Simulation summary

We ran LAK on r2SCAN geometries on an O atom (bonded to 4 Zn; 3.24 Å from the defect) at an O vacancy (charge +2; the missing O was bonded to 1 In, 1 Ga and 1 Zn; nearest metals Zn at 1.7 Å, In at 2.1 Å, Ga at 2.9 Å, Zn at 3.2 Å and Zn at 3.5 Å) in amorphous InGaZnO4 (cooled at 270 K/ps) (remark: such values missed their lab check; a learned potential made the glass; includes a lasting rearrangement of the glass) and found that its ¹⁷O quadrupolar coupling constant C_Q is -1.63 MHz.